According to HISS, arsenic vacancy near the interface of (110)-oriented In0.5Ga0.5As with Al2O3 (0.6 Å into the In0.5Ga0.5As from interface 1, the upper (110) face of In0.5Ga0.5As against Al2O3, at a site bonded to 1 Al + 2 Ga + 1 In) (remark: one site in one model; a metastable level in HSE06; includes a wider rearrangement of the stack; not converged with the cell's size; the same calculation in HSE06 missed its lab check) has an ε(0/-1) − E_VBM, In0.5Ga0.5As of 0.30 eV.